crystal	symmetry	method	result
BaLa3Cr3TiO12	Pmmm	r2SCAN+U	electron mass (along a) 1.3 m_e
rhombohedral Zn2In2O5	R3m, #160	r2SCAN	electron mass (in the ab plane) 0.21 m_e; electron mass (along c) 0.20 m_e